Task: estimate the RPBE on r2SCAN geometries result for substitutional Cu on the Ta site (CuTa) in tantalum nitride Ta4N5 in I4/m (rich limits set by the pure elements or spontaneous vacancies, ignoring other compounds) (remark: not checked against measurements).
Answer: solution energy of Cu under Ta-rich conditions, relative to bulk Cu 3.28 eV and solution energy of Cu under N-rich conditions, relative to bulk Cu 1.52 eV

Task: estimate the r2SCAN+rVV10 on rescaled r2SCAN geometries result for a S interstitial defect (S_i) in Co-Al compound CoAl in Pm-3m (most stable site, S next to 4 Co and 2 Al, S taken from H2S with release of H2) (remark: not checked against measurements; run without spin, though r2SCAN would give the crystal moments; the small cell strains the interstitial, raising its energy).
Answer: E_sol (no ZPE) 6.09 eV and energy of solution corrected for zero-point vibrations using r2SCAN frequencies 6.04 eV

Q: What does r2SCAN+rVV10 give for one H2 molecule in non-crystalline GeS2 (at one cell's lowest site, centred 3.29 Å from the nearest atom of the undisturbed glass, closest contact H to S 3.15 Å) (remark: not checked against measurements; a learned potential made the glass)?
A: The solution energy (relative to the free gas, negative if bound) is -0.12 eV and the ZPE correction to E_sol is 0.05 eV.

Q: What does optB86b-vdW on r2SCAN geometries give for substitutional Ta on the Zr site (TaZr) in zirconium nitride ZrN in Fm-3m (rich limits set by the pure elements or spontaneous vacancies, ignoring other compounds) (remark: not checked against measurements)?
A: The solution energy of Ta under Zr-rich conditions, relative to bulk Ta is 1.37 eV and the solution energy of Ta under N-rich conditions, relative to bulk Ta is -1.45 eV.